DFT results

At the PBE0-D3(BJ) level, the gas-phase reaction NiHBr → Ni + HBr shows an absolute wavenumber of the transition state's imaginary normal mode of 302 cm^-1, a breaking Ni-H bond length in the transition state of 1.707 Å, a breaking Ni-Br bond length in the transition state of 2.936 Å and a r‡(Br···H), forming of 1.547 Å.
According to PBE0-D3(BJ), the gas-phase reaction PH2(OSiMe3) → PH + SiMe3(OH) has an absolute wavenumber of the transition state's imaginary normal mode of 1473 cm^-1, a breaking P-H bond length in the transition state of 1.617 Å, a breaking P-O bond length in the transition state of 1.907 Å and a r‡(O···H), forming of 1.172 Å.
According to PBE0-D3(BJ), the gas-phase reaction Mo(NtBu)2(OiPr)2 → Mo(NtBu)2(OH)(OiPr) + propene has an absolute wavenumber of the transition state's imaginary normal mode of 1529 cm^-1, a breaking C-H bond length in the transition state of 1.276 Å, a breaking O-C bond length in the transition state of 2.122 Å and a r‡(O···H), forming of 1.392 Å.
At the PBE0-D3(BJ) level, the gas-phase reaction Al(CH3CH(CH2)CH3)Br2 → AlHBr2 + CH3C(CH2)CH3 shows a modulus of the imaginary harmonic frequency of the transition structure of 651 cm^-1, a C-H bond length in the transition state (breaking bond) of 1.735 Å, an Al-C bond length in the transition state (breaking bond) of 2.046 Å and a d(Al–H) at the transition state for the incipient bond of 1.652 Å.
According to PBE0-D3(BJ), the gas-phase reaction AlH3 + H2O → AlH2(OH) + H2 has an absolute wavenumber of the transition state's imaginary normal mode of 1252 cm^-1, a breaking O-H bond length in the transition state of 1.229 Å, a breaking Al-H bond length in the transition state of 1.771 Å, a R(H-H) at the transition state, bond formation of 1.064 Å and a r‡(Al···O), forming of 1.872 Å.
At the PBE0-D3(BJ) level, the gas-phase reaction SbH2(NiPr2) → SbH2(NHiPr) + propene shows an absolute wavenumber of the transition state's imaginary normal mode of 1549 cm^-1, a breaking C-H bond length in the transition state of 1.595 Å, a breaking N-C bond length in the transition state of 1.539 Å and a r‡(N···H), forming of 1.195 Å.
According to PBE0-D3(BJ), the gas-phase reaction AlH2(SMe) → AlH + MeSH has an absolute wavenumber of the transition state's imaginary normal mode of 1012 cm^-1, a breaking Al-H bond length in the transition state of 1.692 Å, a breaking Al-S bond length in the transition state of 2.394 Å and a r‡(S···H), forming of 1.718 Å.
According to PBE0-D3(BJ), the gas-phase reaction Ga(OMe)3 + NH3 → Ga(NH2)(OMe)2 + MeOH has an absolute wavenumber of the transition state's imaginary normal mode of 1116 cm^-1, a breaking N-H bond length in the transition state of 1.332 Å, a breaking Ga-O bond length in the transition state of 1.987 Å, a r‡(O···H), forming of 1.192 Å and a r‡(Ga···N), forming of 1.951 Å.
At the PBE0-D3(BJ) level, the gas-phase reaction HfH4 + H2S → HfH3(SH) + H2 shows an absolute wavenumber of the transition state's imaginary normal mode of 366 cm^-1, a breaking S-H bond length in the transition state of 1.454 Å, a breaking Hf-H bond length in the transition state of 1.892 Å, a R(H-H) at the transition state, bond formation of 1.371 Å and a r‡(Hf···S), forming of 2.766 Å.
At the PBE0-D3(BJ) level, the gas-phase reaction Si(iBu)4 → SiH(iBu)3 + Me2C=CH2 shows an absolute wavenumber of the transition state's imaginary normal mode of 783 cm^-1, a breaking C-H bond length in the transition state of 1.448 Å, a breaking Si-C bond length in the transition state of 2.274 Å and a r‡(Si···H), forming of 1.617 Å.
According to PBE0-D3(BJ), the gas-phase reaction Ga(iPr)3 + NH3 → Ga(iPr)2(NH2) + C3H8 has an absolute wavenumber of the transition state's imaginary normal mode of 1508 cm^-1, a breaking N-H bond length in the transition state of 1.312 Å, a breaking Ga-C bond length in the transition state of 2.273 Å, a r‡(C···H), forming of 1.437 Å and a r‡(Ga···N), forming of 2.012 Å.
According to PBE0-D3(BJ), the gas-phase reaction MoHCl4 → MoCl3 + HCl has an absolute wavenumber of the transition state's imaginary normal mode of 509 cm^-1, a breaking Mo-H bond length in the transition state of 2.242 Å, a breaking Mo-Cl bond length in the transition state of 2.656 Å and a r‡(Cl···H), forming of 1.326 Å.
According to PBE0-D3(BJ), the gas-phase reaction InMe2(iBu) → InHMe2 + Me2C=CH2 has an absolute wavenumber of the transition state's imaginary normal mode of 812 cm^-1, a breaking C-H bond length in the transition state of 1.686 Å, a breaking In-C bond length in the transition state of 2.360 Å and a r‡(In···H), forming of 1.871 Å.
At the PBE0-D3(BJ) level, the gas-phase reaction RhCp(cod) + NH3 → Rh(NH2)(cod) + CpH (cod: 1,5-cyclooctadiene) shows an absolute wavenumber of the transition state's imaginary normal mode of 405 cm^-1, a breaking N-H bond length in the transition state of 1.695 Å, a breaking Rh-C bond length in the transition state of 3.306 Å, a r‡(C···H), forming of 1.179 Å and a r‡(Rh···N), forming of 2.035 Å.
According to PBE0-D3(BJ), the gas-phase reaction Si2H6 + NH3 → SiH2(SiH3)(NH2) + H2 has an absolute wavenumber of the transition state's imaginary normal mode of 1222 cm^-1, a breaking N-H bond length in the transition state of 1.173 Å, a breaking Si-H bond length in the transition state of 1.979 Å, a R(H-H) at the transition state, bond formation of 1.205 Å and a r‡(Si···N), forming of 1.873 Å.
At the PBE0-D3(BJ) level, the gas-phase reaction Al(NMe2)3 + H2S → Al(NMe2)2(SH) + HNMe2 shows an absolute wavenumber of the transition state's imaginary normal mode of 265 cm^-1, a breaking S-H bond length in the transition state of 1.446 Å, a breaking Al-N bond length in the transition state of 1.847 Å, a r‡(N···H), forming of 1.717 Å and a r‡(Al···S), forming of 2.631 Å.